Computed values

We ran LAK on r2SCAN geometries on Ge-doped 4H-SiC (P6₃mc, 1.0×10²¹ cm⁻³, 2.08% of C sites substituted) (periodic neutral impurity centers of 3m symmetry, pseudo-cubic site with a first shell of 4 Si, pristine r2SCAN lattice vectors, non-SOC calculation) (remark: not checked against measurements; another form is close in energy, and other methods may prefer it) and found that its doping-induced shift of the lowest VBM-derived level is -0.294 eV, its lowest-sublevel spectral weight of the split valence band edge E_v is 44 %, its shift caused by doping in the second lowest of the levels split from the top of the valence band is 0.361 eV and its spectral weight (SW) of the second lowest of the levels split from the top of the valence band is 51 %.
When an isolated system of one neutral yttrium atom and one neutral zirconium atom (lowest state found, E(AB) − E(A) − E(B)) is calculated with scalar-relativistic r2SCAN (remark: not checked against measurements; r2SCAN's free Zr atom has a configuration that isn't the lowest in CCSD(T)), the pair potential V(r) at r = 1.1 Å is 130.8 eV, the pair potential V(r) at r = 1.2 Å is 84.57 eV, the pair potential V(r) at r = 1.3 Å is 54.94 eV, the pair potential V(r) at r = 1.4 Å is 35.53 eV, the pair potential V(r) at r = 1.5 Å is 22.48 eV and the pair potential V(r) at r = 1.6 Å is 13.82 eV.
When HfCl₄ on the (0001) face of low-quartz SiO₂ bearing 9.7 geminal silanol groups per nm² (adsorbed as the whole molecule, 0.70 per square nanometre) is calculated with r2SCAN+rVV10, the surface distortion energy is 0.96 eV, the ΔE_def of the adsorbate is 1.16 eV, the ΔE_int of the deformed adsorbate and slab is -3.32 eV, the non-local van der Waals contribution to the adsorption energy is -0.45 eV, the adsorption ΔZPE is 0.03 eV and the highest normal-mode wavenumber of the adsorbate in the harmonic approximation is 375 cm-1.
We ran r2SCAN-D4//ωB97X-D3(BJ) on the gas-phase dissociative electron attachment e⁻ + MoCp(allyl) → Mo(allyl)⁻ + Cp (remark: not checked against measurements; a ground state's spin is unsure) and found that its thermodynamic threshold (T = 0 K) is 3.28 eV.